DFT results

| compound | space group | case | functional | remark | result |
|---|---|---|---|---|---|
| NiCuTe | F-43m | -1% biaxial strain in the (001) plane | PBEsol+DMFT | - | largest persistent d-electron local moment in the paramagnet 0.071 μB; largest unscreened (instantaneous) d-shell local moment 0.927 μB; mass enhancement factor 1.200 |
| ordered Zr0.5Ti0.5C | No. 164 | using the ZrTiN2 cell parameters | PBEsol+DMFT | - | largest persistent d-electron local moment in the paramagnet 0.000 μB; largest unscreened (instantaneous) d-shell local moment 1.480 μB; mass enhancement factor 1.036 |
| HgMn3S2Te2 | No. 160 | - | PBEsol+DMFT | not the ground state | largest persistent d-electron local moment in the paramagnet 4.562 μB; largest unscreened (instantaneous) d-shell local moment 4.601 μB |
| GdMnFeSi2 | No. 119 | - | PBEsol+DMFT | - | largest persistent d-electron local moment in the paramagnet 2.043 μB; largest unscreened (instantaneous) d-shell local moment 2.623 μB |